r2SCAN+SOC gives NbAs (Cmcm, #63) a formation energy from the elements of -0.72 eV/atom.